Simulation summary

- AuNa2K3O2Te (#115): HSE06 mean atomic volume 27.0 A^3/atom
- Ni2PtRu6 (#164), 6 GPa: HSE06 mean atomic volume 12.8 A^3/atom
- CdAl2Co4Mn (#47): r2SCAN mean atomic volume 12.4 A^3/atom
- NiTa3 (#65), 8 GPa: MACE-MPA-0 (machine-learned potential) mean atomic volume 15.7 A^3/atom